DFT results

Within DFT-LDA, N₂Sr₂Zn (I4/mmm, #139) (-2% biaxial strain in the (100) plane) (remark: doubtful) is found to have a direction-averaged hole mass mh (harmonic mean) of 0.696 mₑ.
Within DFT (PBE), Mo₂Se₈VW (P6̄m2, #187) (+1.5% biaxial strain in the (0001) plane, other dimensions held) is found to have a magnetization M of 0.1 μB per atom.
Within DFT (PBE), ZrGeO4 (Pmn21) is found to have a direction-averaged hole mass mh (harmonic mean) of 1.887 mₑ.
Within DFT (PBE), Al₅As₆In₂P (Cm, #8) (+5.4% shear strain between [100] and [010]) is found to have an effective mass of electrons of 0.08 mₑ.